DFT results

## La2SH4 (space group R-3m)
r2SCAN results
energy of formation: -1.21 eV/atom

## Cd4HgSeTe4 (space group R3m, #160)
HSE06 results
energy of formation: -0.56 eV/atom